Calculated properties

Fe3Si4 in C2/m, (010) slab, thickness t = 5.4 Å; MS1 (remark: doubtful); density of states N(E) averaged over approximately EF ± 0.2 eV 0.498 states/eV per atom; DOS spin polarization near EF -27.79 %; largest local spin magnetic moment μ_spin 2.413 μB
Co3Cu2Al8 in Cmmm, (110) slab, thickness t = 19.6 Å; LDA; density of states N(E) averaged over approximately EF ± 0.2 eV 0.396 states/eV per atom
Nb3CrAl2C2 in P3m1, (11-20) surface, 7.6 Å film; HSE06; density of states N(E) averaged over approximately EF ± 0.2 eV 0.355 states/eV per atom; DOS spin polarization near EF 12.98 %; largest local spin magnetic moment μ_spin 2.566 μB
Co2NiCu in R3m, (11-20) slab, thickness t = 6.2 Å; PBEsol; density of states N(E) averaged over approximately EF ± 0.2 eV 1.044 states/eV per atom; DOS spin polarization near EF -65.71 %; largest local spin magnetic moment μ_spin 1.889 μB
TaMo, (001) film, ~11 Å thick ({110} of the parent cubic lattice), outermost Ta replaced by Nb; HSE06; density of states N(E) averaged over approximately EF ± 0.2 eV 0.624 states/eV per atom
Ru2RhAl3 in P-3m1, (10-10) slab, thickness t = 7.3 Å; r2SCAN; density of states N(E) averaged over approximately EF ± 0.2 eV 0.560 states/eV per atom
CaCoSi in P4/nmm, (100) slab, thickness t = 9.7 Å; PBEsol; density of states N(E) averaged over approximately EF ± 0.2 eV 0.792 states/eV per atom
NiPS in Pca2_1, (010) slab, thickness t = 11.0 Å; r2SCAN+rVV10; density of states N(E) averaged over approximately EF ± 0.2 eV 0.505 states/eV per atom
Mo5Ag in C2/m, (100) slab, thickness t = 7.7 Å; LDA; density of states N(E) averaged over approximately EF ± 0.2 eV 0.798 states/eV per atom
W4Ir5Zn in P4/mmm, (101) slab, thickness t = 11.0 Å; BEEF-vdW; density of states N(E) averaged over approximately EF ± 0.2 eV 0.742 states/eV per atom
rhombohedral Ni3Se2, (10-10) slab, thickness t = 6.9 Å; HSEsol; density of states N(E) averaged over approximately EF ± 0.2 eV 0.281 states/eV per atom
MgScIr2Ga2, (11-20) film, approximately 9 Å thick; HSE06 (remark: doubtful); density of states N(E) averaged over approximately EF ± 0.2 eV 0.335 states/eV per atom
Ti4AuInC2 in P-6m2, (11-20) slab, thickness t = 4.6 Å; r2SCAN; density of states N(E) averaged over approximately EF ± 0.2 eV 0.784 states/eV per atom
Y2Pd2In, (100) film, about 8 Å thick, with Cu for the outermost Pd; LDA; density of states N(E) averaged over approximately EF ± 0.2 eV 0.792 states/eV per atom
IrAgGe2 in Pmn2_1, (100) slab, thickness t = 3.7 Å; r2SCAN; density of states N(E) averaged over approximately EF ± 0.2 eV 0.601 states/eV per atom
Y3Cu2 in Cmmm, (110) surface, 4.2 Å film; mBEEF; density of states N(E) averaged over approximately EF ± 0.2 eV 1.081 states/eV per atom
Ca4IrCu in C2/c, (001) slab, thickness t = 10.6 Å; PBEsol; density of states N(E) averaged over approximately EF ± 0.2 eV 0.666 states/eV per atom
SrCuGe in I4_1md; SG4; density of states N(E) averaged over approximately EF ± 0.2 eV 0.466 states/eV per atom
Hf2Mo3Si4 in P2_1/c, (010) slab, thickness t = 10.0 Å; r2SCAN+SOC; density of states N(E) averaged over approximately EF ± 0.2 eV 0.486 states/eV per atom
TaNbMnB4 in Imm2, (010) surface, 4.8 Å film; HSE06; density of states N(E) averaged over approximately EF ± 0.2 eV 0.241 states/eV per atom; DOS spin polarization near EF -16.06 %; largest local spin magnetic moment μ_spin 3.719 μB
Ir3Cu2 in R-3m, (10-11) slab, thickness t = 9.2 Å; r2SCAN; density of states N(E) averaged over approximately EF ± 0.2 eV 1.089 states/eV per atom
HfZr2Co3 in P-3m1, (10-10) slab, thickness t = 3.8 Å; PBEsol; density of states N(E) averaged over approximately EF ± 0.2 eV 0.902 states/eV per atom; largest local spin magnetic moment μ_spin 0.000 μB
OsTlOCl4 in C2/m, sheet, 2 layers; HSE06; density of states N(E) averaged over approximately EF ± 0.2 eV 0.324 states/eV per atom
Hf3PdNi2Al3 in P-62m, (10-10) slab, thickness t = 18.0 Å; r2SCAN+rVV10; density of states N(E) averaged over approximately EF ± 0.2 eV 0.466 states/eV per atom
Pt4Ag, (101) film, ~10 Å thick ({531} of the parent cubic lattice), outermost Pt replaced by Ni; HSE06; density of states N(E) averaged over approximately EF ± 0.2 eV 0.404 states/eV per atom; DOS spin polarization near EF -8.03 %; largest local spin magnetic moment μ_spin 1.417 μB
HfZr2Ti2N5 in I4mm, (110) slab, thickness t = 8.9 Å; r2SCAN; density of states N(E) averaged over approximately EF ± 0.2 eV 0.411 states/eV per atom
Mg3YSc3 in P63/m, (0001) surface, 10.5 Å film; PBEsol; density of states N(E) averaged over approximately EF ± 0.2 eV 1.756 states/eV per atom
Bf-TiB, (100) slab, thickness t = 4.9 Å; r2SCAN; density of states N(E) averaged over approximately EF ± 0.2 eV 0.775 states/eV per atom
W2Si in Fddd, (010) surface, 4.2 Å film; r2SCAN; density of states N(E) averaged over approximately EF ± 0.2 eV 0.576 states/eV per atom
Hf5C4N in C2/m, (110) slab, thickness t = 12.3 Å; r2SCAN; density of states N(E) averaged over approximately EF ± 0.2 eV 0.238 states/eV per atom
Ca3PtGa3Sn2 in P-62m, (10-10) surface, 6.2 Å film; r2SCAN+SOC; density of states N(E) averaged over approximately EF ± 0.2 eV 0.710 states/eV per atom
NiTe in R3m, (11-20) slab, thickness t = 10.3 Å; optB88-vdW; density of states N(E) averaged over approximately EF ± 0.2 eV 0.616 states/eV per atom